Q: What does PET-OMat-S+D3(BJ) (machine-learned potential) give for Ga2AlInTeSe3 (No. 8)?
A: The volume per atom is 27 Å^3/atom.